Simulation summary

We ran r²SCAN+rVV10 on Th₂NaRb₃S₆ (C2/m, #12) and found that its electron mass (at 5° from a) is 0.85 m_e, its electron mass (along b) is 0.93 m_e and its electron mass (at 5° from the normal to the ab plane) is 1.0 m_e.

When MnSc3Hf3N8 (R-3m) is calculated with DFT-r2SCAN, the sizes of spin moments (with spin-orbit coupling, Mn) is 2.65 μB.

We ran DFT-r2SCAN on Al₂GaAu₆ (C2/c, #15) and found that its volume is 17 Å³/atom.

We ran r²SCAN+rVV10 on Cs2Hg2CrBr4 (I4/mmm) and found that its quadrupole coupling size (Cr) is 10.5 MHz, its highest NQR line (Cr) is 5.27 MHz, its field gradient Vzz (Br) is 18.1 ×10²¹ V/m², its field gradient's asymmetry (Br) is 0.30, its quadrupole coupling size (Br) is 135 MHz and its highest NQR line (Br) is 68.8 MHz.

When K₂C₂ (I4₁/acd, #142) is calculated with DFT-r2SCAN, the gap slope with pressure is -11.9 meV/GPa, the calculated gap slope with log volume is 0.25 eV, the calculated least direct gap slope with log volume is 0.05 eV and the hydrostatic bulk modulus is 20.7 GPa.

When C₁₀H₂₀MoN₂O₂ (P1̄, #2) is calculated with r²SCAN+rVV10, the field gradient Vzz (Mo) is 30.1 ×10²¹ V/m², the field gradient's asymmetry (Mo) is 0.57, the quadrupole coupling size (Mo) is 16.0 MHz and the highest NQR line (Mo) is 4.54 MHz.

We ran r²SCAN+rVV10 shifted to the HSE06 gap on HgAgCl (Pmn2₁, #31) and found that its calculated onset above band gap is 0.41 eV, its onset of direct absorption at 10 per μm is 1.17 eV, its direct absorption at 589 nm is 45 per μm and its efficiency of an ideal solar cell 0.5 μm thick by direct absorption is 4.6 %.

We ran DFT-r2SCAN on Ga₃Mg₈Ge₂ (Cmmm, #65) and found that its volume is 21 Å³/atom.

When Ta₂HfN₄ (Cmcm, #63) is calculated with DFT-r2SCAN, the unscreened plasma energy of free electrons is 3.46 eV, the least unscreened plasma energy over polarisations is 2.63 eV, the sunlight absorbed by an opaque piece is 58 %, the daylight through a 10 nm film is 55 % and the mean interband ε2 from 800 to 2500 nm is 15.

When Sn₂CaRb₂S₄ (C2/m, #12) is calculated with DFT-HSE06, the calculated least direct gap is 1.49 eV, the calculated band gap with spin-orbit coupling is 1.38 eV and the calculated least direct gap with spin-orbit coupling is 1.48 eV.

We ran DFT-r2SCAN on Sn₂Ag₂La (P2₁/m, #11) and found that its interband ε2 (0.5 eV) is 68, its interband ε2 (0.75 eV) is 32, its interband ε2 (1 eV) is 25, its interband ε2 (1.25 eV) is 24, its interband ε2 (1.5 eV) is 23 and its interband ε2 (2 eV) is 19.

When LaBi2Cu2O4Te2 (I4/mmm) is calculated with r²SCAN+rVV10, the field gradient Vzz (O) is 7.81 ×10²¹ V/m², the field gradient's asymmetry (O) is 0.83, the quadrupole coupling size (O) is 4.84 MHz, the highest NQR line (O) is 1.31 MHz, the field gradient Vzz (Te) is -9.61 ×10²¹ V/m² and the field gradient's asymmetry (Te) is 0.00.